DFT results

According to r²SCAN+rVV10, SiMe3(OEt) adsorbed on amorphous Si2N2O with 1.7 NH2, 3.4 OH and 3.4 NH per nm² (coverage 0.85 per nm², intact) (remark: not checked against measurements; one small patch, and a learned potential made the glass; the surface is metastable, as it has a lower form) has an adsorption energy E_ads (negative = exothermic) of -0.82 eV.
At the PBEsol + spin-orbit coupling + Boltzmann transport level, fcc Ir(100) substrate with a thin melt-and-quench Al2O3 coating (layer of 51 atoms per nm², mean of 2 samples, 118 Å² surface cell) (remark: the same calculation in r2SCAN missed its lab check; a learned potential made the layer) shows a 1 - p (0 for a specular surface) of 0.675 and a dρ/d(1/t) per surface in the thick-film limit of 5.19 μΩ cm nm.
According to r²SCAN+rVV10, the reaction C2H5O* + H* → EtOH at a full inhibitor layer of ethanol (bound by EtOH + OH* → C2H5O* + H2O; 5.4 per nm²) on a-Al2O3 with a surface OH coverage of 7.2 per nm² (1.11 nm² cell) (remark: one patch of a glass that a learned potential made; the slab has a lower form) has a Bader partial charge on the reacting Al atom in the transition-state structure of 2.59 e and a Bader partial charge on the reacting H atom in the transition-state structure of 0.61 e.
At the r²SCAN level, a Ga atom (with a share of the trapped electrons; neighbours O at 1.87, 1.88 and 1.99 Å; nearest metal Ga at 2.65 Å; 2.61 Å from the defect) at an O vacancy holding one H (charge -1; as H on metal; the missing O was bonded to 1 In and 2 Ga; nearest metals Ga at 2.0 Å, In at 2.1 Å, Ga at 2.2 Å, Ga at 2.6 Å and Ga at 3.4 Å) in amorphous In-Ga-Zn-O (In:Ga:Zn = 2:3:1) (remark: such values missed their lab check; a learned potential made the glass; it may ionize in a larger cell; metals trap two of the electrons, and in HSE06 such forms are almost never as stable as charge +1) shows a ⁷¹Ga quadrupole coupling C_Q (eQV_zz/h) of 22.0 MHz and an asymmetry parameter of the nuclear quadrupole interaction of 0.72.
According to LAK on r²SCAN geometries, a Ga atom (bonded to 4 O; 3.57 Å from the defect) at an O vacancy holding one H (charge -1; as H on metal; the missing O was bonded to 2 In and 2 Zn; nearest metals Zn at 2.0 Å, Zn at 2.1 Å, In at 2.1 Å, In at 2.3 Å and In at 3.7 Å) in amorphous In-Ga-Zn-O (In:Ga:Zn = 5:1:6) (remark: such values missed their lab check; a learned potential made the glass; metals trap two of the electrons, and in HSE06 such forms are almost never as stable as charge +1; includes a lasting rearrangement of the glass) has a ⁷¹Ga quadrupole coupling C_Q (eQV_zz/h) of 28.4 MHz.
At the RPBE level, a single Ru adatom at an A step (with a square microfacet) of fcc Co(111) shows a distance to the nearest Co atom at the step's foot of 2.46 Å, an adatom Bader charge at the step's foot of -0.18 e and a Hirshfeld spin moment, absolute value, at the step's foot of 1.88 μB.
According to r²SCAN, Cl at the Σ5 (310)[001] symmetric tilt grain boundary in fcc Rh (one solute atom per 0.91 nm²) (remark: this method missed its lab check) has an E_seg,min (from a bulk Rh substitutional site, negative if bound) of -1.62 eV.
According to r²SCAN on r²SCAN+rVV10 geometries, one Kr atom in a-SiC:H with 42 at.% H (modeled as Si40C44H60) (at one cell's lowest site, centred 1.64 Å from the nearest atom of the undisturbed glass, closest contact Kr to H 2.37 Å) (remark: not checked against measurements; the glass is a bond-switching model) has a gas insertion energy E_ins (w.r.t. the free gas, negative for binding) of 0.96 eV.
According to RPBE//rev-vdW-DF2, the reaction Ir(C2H4)2Cp(g) + 1/2 H2(g) → Ir(s) + CpH(g) + 2 C2H4(g) (remark: this method missed its lab check, putting depositions too far uphill) has an electronic energy change of the reaction, ΔE of -0.34 eV, a Gibbs reaction energy at 200 °C, all gases at 1 bar each of -1.60 eV, a Gibbs reaction energy at 300 °C, all gases at 1 bar each of -1.85 eV and a Gibbs reaction energy at 400 °C, all gases at 1 bar each of -2.10 eV.
According to r²SCAN+rVV10, Sr in place of Ba at the 180° domain wall on (100) in tetragonal BaTiO3 (with a and b clamped to SrTiO3, charge 0, defect at (0, 0, 0) of the non-polar parent's cell, one defect per 65 Å² of wall, wall moving held flat) (remark: not checked against measurements) has a barrier to the wall stepping through the defect in the more favourable direction of 0.281 eV, a domain-wall step barrier through the defect, harder direction of 0.314 eV, an overall DW propagation barrier across the defect site (easier direction) of 0.315 eV, an overall migration barrier of the domain wall past the defect in the harder direction of 0.315 eV and a barrier to domain-wall motion in the defect-free reference, same wall area of 0.296 eV.
At the transition-state theory on r²SCAN+rVV10 level, the reaction [C4H9O3P]H* + HfCl4 → [C4H9O3P]HfCl3* + HCl at a full inhibitor layer of butylphosphonic acid (bound by BuPO3H2 → PC4H10O3* + ½ H2; 5.9 per nm²) on clean (110) facet of Mo (1.54 nm² cell, gas at 10 Pa) (remark: not checked against measurements; from a constrained structure, not a true saddle; with estimated vibrations) shows a log10 of the pre-exponential factor for the reaction from the adsorbed state in s⁻¹ at 250 °C of 12.5 and a log k (base 10, k in s⁻¹) for the surface reaction from the adsorbed state at 250 °C of -30.8.
At the r²SCAN+rVV10 level, the 180° domain wall on (010) in polar orthorhombic (Pca21) Zr0.911Si0.089O2 (with the tetragonal pattern reversed and the polar layers in register, which is locally Pbca, one random arrangement of 168 sites) shows a single-domain lattice parameter a of 5.202 Å, a lattice constant b (of a single domain) of 5.060 Å and a c (single domain) of 5.051 Å.